Calculated properties

Formula	Symmetry	System	Theory	Remark	Result
rock-salt BaO	Fm-3m	O migration by the vacancy mechanism, charge: -2, path: the easiest	r2SCAN on a learned potential's paths	-	migration barrier 0.81 eV
4H-silicon carbide	-	P–vacancy pair moving on the Si sublattice, +1 charge state	CCSD(T) embedded in RPA+	The program warned of excitonic_instability at the lowest form or on the highest hop, so an electronic state may not be the lowest; At the highest saddle the closed shell isn't the lowest electronic state; If the spin changes on the way, to 2 unpaired electrons, the barrier in r2SCAN could be as low as 5.53 eV; If the spin changes on the way, to 2 unpaired electrons, the barrier in HSE06 could be as low as 6.24 eV; The program warned of gap_may_close; The region's orbitals weren't clearly set apart from the rest in both structures, so the two regions may not be alike; The program warned of embedding_orbital_count_uncertain and gap_may_close; this method missed its lab check	migration barrier (within the (0 0 1) plane) 6.67 eV